non-crystalline InGaZnO<sub>4</sub>, O atom (neighbours Ga at 1.87 Å (which has 4 O), Zn at 1.93 Å (4 O), In at 2.08 Å (5 O); 2.76 Å from the defect) at an O vacancy (charge +2; the missing O was bonded to 2 In and 1 Zn; nearest metals Zn at 2.0 Å, In at 2.1 Å, In at 2.3 Å, Zn at 2.7 Å and Zn at 3.1 Å) | LAK on r2SCAN geometries (remark: such values missed their lab check; a learned potential made the glass) | quadrupole coupling C_Q of ¹⁷O: 6.06 MHz | field-gradient asymmetry η: 0.54